C8H8Cl3N3O4S2 in P-1
functional: r2SCAN+rVV10 shifted to the HSE06 gap
onset of direct absorption at 1 per μm: 4.36 eV
computed onset above band gap: 0.04 eV
onset of direct absorption at 10 per μm: 4.37 eV
direct absorption at 589 nm: 0.00 per μm
efficiency of an ideal solar cell 0.5 μm thick by direct absorption: 0.0 %